NbSiAs (P4/nmm); LDA (remark: doubtful: it includes the strain energy of another functional's geometry); formation energy from the elements -0.69 eV atom⁻¹
In4HfGeSi2O14 (Cm); HSEsol; calculated E_g 4.13 eV
TaSiC2 (P3m1), substitutional aluminum impurity at the silicon site (AlSi) (site 2 of 3), 1 in 12; r2SCAN; ΔE_sub 0.45 eV
(11-20) In2GaAlP4 surface (P3m1), 4.0 Å film; HSE06@PBE; electron affinity (EA) 3.44 eV
GeBiSbTe4 (R3m), sheet, 1 layer; PBEsol; calculated E_g 0.29 eV; vs observed: bulk GeBiSbTe4 (trigonal, R-3m): band gap 0.2 eV
(110) MgCu surface (P4mm), 6.6 Å film; r2SCAN (remark: doubtful: it includes the strain energy of another functional's geometry); specific surface energy 1.06 J/m²
GeHf3Sn2N8 (Pm); r2SCAN (remark: doubtful); hole effective mass (harmonic mean over directions) 2.092 m₀
(111) body-centered cubic W surface, 3.6 Å film; PBE; density of states within about 0.2 eV of the Fermi energy 1.648 states/eV per atom
MnFe2O4 (Fd-3m); PBEsol; maximum local spin moment 3.980 Bohr magnetons; vs observed: ordered moment 4.6 μB (spinel, for Mn, 4.2 K, tetrahedral A-site average, about 81% Mn, rest Fe, neutron diffraction)
(0001) SnGe surface (R-3m), 21.5 Å film, hydrogen-capped; LDA; density of states within about 0.2 eV of the Fermi energy 0.033 states/eV per atom
Hf2ZrTaSe8 (C2/m), 2D sheet, 1 layer; PBE+D3(BJ); density of states within about 0.2 eV of the Fermi energy 0.309 states/eV per atom
In4TeSeS2 (P3m1), substitutional antimony impurity at the sulfur site (SbS) (site 2 of 2), 1 in 8; r2SCAN+D4 (remark: doubtful: the moment doesn't fit the electron count, so bands are partly filled on this k-mesh); calculated largest E_g near the Fermi energy 0.289 eV; calculated energy gap between occupied and unoccupied states 0.000 eV
MgScB4 (Pmmm); PBEsol; density of states within about 0.4 eV of the Fermi energy 0.200 states/eV per atom
In2Al4P3As3 (Cm); r2SCAN; a 13.37 angstrom; b-axis length 4.042 angstrom; cell parameter along the c axis 11.45 angstrom
FeCoO4 (P2/m), 2D sheet, 1 layer; PBE+D3(BJ); density of states within about 0.2 eV of the Fermi energy 0.585 states/eV per atom; spin polarisation near the Fermi level -92.59 %; maximum local spin moment 2.038 Bohr magnetons
TiNbP2 (Imm2); PBE; density of states within about 0.2 eV of the Fermi energy 0.965 states/eV per atom; Fermi velocity averaged over the Fermi surface 1.998 10⁵ m/s; shear modulus (VRH average) 87.67 GPa; Hill-averaged Young's modulus 222.4 GPa; Voigt-Reuss-Hill Poisson ratio ν_VRH 0.268; speed of sound (longitudinal, polycrystalline) 7.206 km s⁻¹